Calculated properties

| Crystal | Symmetry | System | Theory | Remark | Result | lab value |
|---|---|---|---|---|---|---|
| trigonal CTaZr | P3m1, #156 | - | PBE | - | average volume per atom 15.4 Å3/atom | - |
| orthorhombic GeSc2Te4 | Cccm, #66 | - | PBE | - | average volume per atom 29.3 Å3/atom | - |
| trigonal NbReS3Se | P3m1, #156 | - | LDA | - | density of electronic states g(E) within roughly 0.2 eV on either side of the Fermi level 0.758 states/eV per atom | - |
| hexagonal ordered Sn0.5Ge0.5 | P63/mmc, #194 | - | PBEsol | doubtful: it relaxed to a cell whose proportions differ from the given one's by over 8% | average volume per atom 23.5 Å3/atom | - |
| HfVO4 | P-4m2 | - | PBEsol | without LO-TO splitting | maximum zone-center phonon frequency (no LO-TO splitting) 700 cm^-1 | - |
| monoclinic ordered InSb0.625As0.375 | Pm, #6 | - | PET-OMat-S (machine-learned potential) | - | Hill-averaged shear modulus GH 20.81 GPa; Hill-averaged Young's modulus 53.11 GPa | - |
| trigonal ordered InTe0.5Se0.25S0.25 | P3m1, #156 | ordering with P3m1 symmetry, 0% of pairs unlike | PBE+D3(BJ) | - | lattice parameter a 4.148 angstrom; c lattice constant 16.88 angstrom; density ρ 5.449 g/cm^3; average nearest-neighbor distance 2.726 angstrom | - |
| Co15Al4 | P4/mmm | -1% biaxial strain in the (001) plane | SevenNet-l3i5 (machine-learned potential) | - | E_strain 0.865 meV atom⁻¹; average in-plane normal stress (+ tensile, − compressive) -1.240 GPa | - |
| hexagonal Ir3LaSi2 | P6/mmm, #191 | - | PBEsol | - | minimum optical phonon frequency ω_min at the Γ point (imaginary modes negative) 68.70 cm^-1 | - |
| cubic tetrairon mononitride | Pm-3m, #221 | +1% strain along the [001] axis, no transverse cell relaxation | revPBE | - | density of electronic states g(E) within roughly 0.2 eV on either side of the Fermi level 1.240 states/eV per atom; spin polarization ratio near the Fermi energy -35.52 %; maximum local spin moment 2.923 μ_B | unstrained Fe4N (perovskite type, Pm-3m): ordered moment = 2 μB (for Fe, Fe(f) site) |
| Y2O3 | P-421c | +1.6% biaxial strain in the (110) plane | r²SCAN | - | lattice strain perpendicular to the (110) planes -1.154 % | - |
| theta-aluminium oxide | - | -3% (001) biaxial strain | LDA | - | calculated smallest direct gap 5.212 eV | unstrained Al2O3 (α, R-3c): band gap = 8.8 eV (300 K) |